Calculated properties

Formula, Space group, Case, Functional, Remark, Result
clean C54-TiSi₂(001), -, "C atom (bonded to 3 H and Si; one of 3 alike) of intact adsorbed SiMe3Cl, 0.64 nm⁻² coverage", r2SCAN ΔSCF on r2SCAN+rVV10 geometries, "not checked against measurements; the thin slab distorts; the surface is metastable, as it has a lower form; at best metastable, as a reacted form is lower", "initial-state part of the C 1s shift (relative to C bonded to 3 H and Si in gaseous SiMe3Cl, after adding the adsorbate-free surface's work function) 0.89 eV"
the gas-phase reaction ZrCp2Me2 + NH3 → ZrCp2Me(NH2) + CH4, -, -, ωB97M(2)//PBE0-D3(BJ), not checked against measurements, reaction enthalpy at 298 K -109.5 kJ/mol
the reaction SiH4* → SiH3* + H* on Ru(0001) precovered with 7.9 O per nm², -, 1.02 nm² cell, rev-vdW-DF2, -, Si-H distance in the transition state (breaking bond) 2.13 Å; magnitude of the transition state's imaginary frequency (rigid slab) 231 cm-1; net Bader charge on the adsorbate in the transition state 0.25 e; zero-point correction to the forward barrier -0.02 eV
gaseous GaEt2Cl, -, name: chlorodiethylgallium, ωB97X-D3(BJ), -, zero-point energy 3.586 eV
ZrSi₂, #63, "random distribution of silicon vacancies, concentration 9% on the silicon sublattice, 5.9 per 100 sites overall", DFT-PBEsol, -, shortest distance from Zr to the nearest Zr 3.43 Å; shortest distance from Zr to the nearest Si 2.64 Å; shortest distance from Si to the nearest Si 2.35 Å
C, Fd-3m, "under a constant hydrostatic pressure of 4 GPa, in tension along [100], other stresses relaxed, stress and strain counted from the hydrostatic state", DFT-r2SCAN, -, strain enthalpy (at 15% tensile strain) 388.1 meV/atom; strain enthalpy (at 17.5% tensile strain) 516.8 meV/atom; strain enthalpy (at 20% tensile strain) 659.9 meV/atom; strain enthalpy (at 22.5% tensile strain) 815.9 meV/atom; strain enthalpy (at 25% tensile strain) 983.2 meV/atom; strain enthalpy (at 27.5% tensile strain) 1160.4 meV/atom
polar orthorhombic (Pca21) HfO2 with Mn on 3.12% of the cation sites and compensating vacancies on 1.56% of the O sites, -, "stress-free, one quasi-random Hf31MnO63 cell", DFT-r2SCAN, not checked against measurements, lattice constant a 5.242 Å; lattice constant b 5.028 Å; lattice constant c 5.072 Å
gaseous BF3(PMe3), -, name: trifluoro(trimethylphosphine)boron, ωB97M-V//ωB97X-D3(BJ), -, P 3p share of the orbital emptied by vertical ionization 38 %; F 2p share of the orbital emptied by vertical ionization 30 %; C 2p share of the orbital emptied by vertical ionization 10 %; H 1s share of the orbital emptied by vertical ionization 7 %; P 3s share of the orbital emptied by vertical ionization 5 %; root-mean-square radius of the orbital emptied by vertical ionization 1.9 Å
gaseous BCl(OtBu)⁺, -, "singlet, cation of: (tert-butoxo)chloroboron", ωB97X-D3(BJ), -, B-Cl distance 1.645 Å; B-O distance 1.219 Å; Cl-B-O angle 180 degrees
a-InGaZnO₄ cooled at a rate of 270 × 10¹² K/s, -, "O atom (bonded to 3 In at 2.06 to 2.17 Å), defect-free, melt-quenched sample 5", LAK on r2SCAN geometries, such values missed their lab check; a learned potential made the glass, quadrupole coupling C_Q of ¹⁷O 5.71 MHz
free pair of neutral bromine and lanthanum atoms, -, for the lowest-energy unrestricted determinant found, scalar-relativistic ωB97M-V, unlike r2SCAN's, net number of unpaired spins (0.35 Å apart) 0.00; net number of unpaired spins (0.45 Å apart) 0.00; net number of unpaired spins (1.2 Å apart) 0.00; net number of unpaired spins (1.3 Å apart) 2; net number of unpaired spins (1.6 Å apart) 0.00; net number of unpaired spins (1.8 Å apart) 0.00
HfCl₄ adsorbed on amorphous HfO₂ with 6.7 F per nm², -, "coverage 0.84 × 10¹⁴ cm⁻², molecular state", r2SCAN+rVV10, "not checked against measurements; one small patch, and a learned potential made the glass; the surface is metastable, as it has a lower form; a bond of the surface opens", adsorption energy (negative if bound) -1.95 eV